Simulation summary

## orthorhombic ordered ZrPtSi₀.₅Ge₀.₅ (Pmn2₁, orthorhombic)
WC results
remark: doubtful: it includes the strain energy of another functional's geometry
energy of mixing from ZrPtSi and ZrPtGe in the Pnma structure: -0.825 meV/atom